First-principles data

Within r2SCAN, a neutral Mg-on-V antisite in Mg2VO3 (space group C2/m) (48-atom cell) is found to have a highest spin magnetic moment among all atomic sites of 2.474 μB.

A neutral N vacancy (next to 3 Cr and 3 V) in CrV2WN4 (space group P-6m2) (32-atom cell, from the pure elements) was studied in HSE06 (remark: doubtful: it includes the strain energy of another functional's geometry), where its defect formation enthalpy ΔHf equals 1.13 eV.

A Sb atom occupying a Zn lattice site (Sb(Zn)) (next to 1 Se and 3 Te) in trigonal Zn₂SeTe (space group P3m1, #156) (substitution level 1/18) was studied in PBEsol (remark: doubtful), where its ΔE_sub equals 2.76 eV.

Within HISS, Ag7Cu (space group I4/mmm) is found to have an electronic density of states near the Fermi level (within about 0.4 eV) of 0.230 states/eV per atom.

Within r2SCAN, the (110) face of tetragonal MgPd₈ (space group I4/mmm, #139) (11.7 Å thin film) is found to have a calculated electronic band gap of 0.00 eV.

Within HSE06, a neutral Ni-on-Ge antisite defect (Ni(Ge)) in rhombohedral NiIn₂GeO₆ (space group R3, #146) (40-atom cell, chemical potentials of the pure elements) is found to have a defect formation enthalpy ΔHf of 3.27 eV.

A neutral Te-on-Ge antisite defect (Te(Ge)) in rhombohedral Y₈Ge₃SbTe₄ (space group R3̄m, #166) (32-atom cell, chemical potentials of the pure elements) was studied in HSE06 (remark: doubtful: it includes the strain energy of another functional's geometry), where its defect formation enthalpy ΔHf equals -0.93 eV.

tetragonal La₂Rh₃AuSb₄ (space group P4̄m2, #115) was studied in r2SCAN, where its electronic density of states near the Fermi level (within about 0.4 eV) equals 0.460 states/eV per atom.

A neutral Ar interstitial defect (Arᵢ) in trigonal Au₇Ag₂ (space group P3̄1m, #162) (27-atom supercell, Au-rich conditions) was studied in r2SCAN+SOC (remark: doubtful: it includes the strain energy of another functional's geometry), where its defect formation enthalpy ΔHf equals 8.42 eV.

triclinic Mg₄ZrTiO₈ (space group P1̄, #2) was studied in PBEsol, where its cell volume per atom equals 12.2 A^3/atom.

Within r2SCAN, the (010) face of orthorhombic Pd₃Sb₂ (space group Ibam, #72) (10.9 Å thin film) is found to have a surface energy per unit area of 0.62 J/m2.

The (110) surface of WVO4 (space group I41md) (7.1 Å film) was studied in MACE-MPA-0 (machine-learned potential), where its surface energy per unit area equals 1.19 J/m2.

Within MACE-MPA-0 (machine-learned potential), RhIn2 (space group I4/mcm) is found to have a cell volume per atom of 20.7 A^3/atom.

An I atom occupying a Te lattice site (I(Te)) in monoclinic Cs₂PbTe₂ (space group C2/c, #15) (substitution level 1/12) was studied in AM05 (remark: doubtful), where its calculated maximum bandgap in the neighbourhood of the Fermi energy equals 0.645 eV.

Within PBEsol, a neutral Ga-on-Pt antisite defect (Ga(Pt)) (site 3 of 3) in orthorhombic La₂YPt₄Ga₃ (space group C222, #21) (30-atom cell, chemical potentials of the pure elements) is found to have a defect formation enthalpy ΔHf of 1.26 eV.

Within HSE06, a neutral missing O atom (v(O)) (site 1 of 3) in Sr₂MnGe₂O₇ melilite (48 atoms per supercell) is found to have an average outward movement of the atoms coordinating the defect site of -0.330 Å and a maximum change in position of a host atom of 0.378 Å.